DFT-HSE06 gives the (0 1 0) surface plane of Y₅ScN₆ (C2/m) (film 15.3 angstroms in thickness) a theoretical minimum vertical band gap of 1.124 eV.
DFT-HSE06 gives the (11-20) surface plane of ordered In₀.₅Ga₀.₅S₀.₂₅Te₀.₇₅ (R3m) (film 4.1 angstroms in thickness) a theoretical minimum vertical band gap of 1.096 eV.
DFT-HSE06 predicts that the (1 0 0) surface plane of ordered Si₀.₅Sn₀.₅ (C2) (d_slab = 13.2 Å, hydrogen termination) has a theoretical minimum vertical band gap of 1.617 eV.
r2SCAN+D3(BJ) gives Nb₂Sn₃S₇Se₃ (Cm) (remark: doubtful: the gap is so narrow that the bands may be crossed or inverted) a theoretical minimum vertical band gap of 0.268 eV.
HISS gives the (100) surface of InGa4P4Sb (Imm2) (7.9 Å film) a theoretical minimum vertical band gap of 2.022 eV.
PBEsol+D3(BJ) gives the (1 0 0) surface plane of BaZnO₂ (Pnma) (film 9.0 angstroms in thickness) a theoretical minimum vertical band gap of 1.893 eV.
vdW-DF-cx predicts that the (11-20) surface of Cd3S2Te (P3m1) (6.4 Å film) has a theoretical minimum vertical band gap of 1.731 eV.
DFT-HSE06 predicts that the (1 0 0) surface plane of CaPSe₃ (P2₁/c) (film 11.3 angstroms in thickness) has a theoretical minimum vertical band gap of 3.024 eV.